Calculated properties

We ran r2SCAN on a Zn atom (bonded to 4 O; 2.61 Å from the defect) at interstitial H (charge -1; as H on metal; nearest metals Zn at 1.6 Å, Zn at 2.6 Å, Ga at 2.7 Å, Zn at 3.1 Å and In at 3.1 Å) in InGaZnO4 (amorphous, low density, 5.24 g/cm³) (remark: such values missed their lab check; a learned potential made the glass; usually not the lowest form at this charge; the sign means little, as η is near 1) and found that its quadrupole coupling C_Q of ⁶⁷Zn is 17.3 MHz and its field-gradient asymmetry η is 0.92.